With transition-state theory on optB88-vdW//r2SCAN+rVV10 (no better than guessing on published processes), we obtain for the initial uptake of bis(ethylcyclopentadienyl)ruthenium with no inhibitor on bare NiAl(110) versus methylated amorphous SiO2 (a model of SiOCH), with 2.8 Si-CH3 and 1.4 OH per nm² (precursor gas at 10 Pa) (remark: r2SCAN+rVV10 missed its lab check on sticking probabilities; first steps on ideal surfaces, not a film's selectivity; one patch of a glass that a learned potential made; the limits are for a further step that takes 1 s or no time; the slab may have a lower form; this approach missed its lab check on selectivity; uptake on NiAl(110) may be too high; uptake on SiOCH may be too high) a lower limit of log10 of the uptake rate on NiAl(110) over that on SiOCH at 150 °C of 11.5 and an upper bound on log10(r_NiAl(110)/r_SiOCH) at 150 °C of 15.2.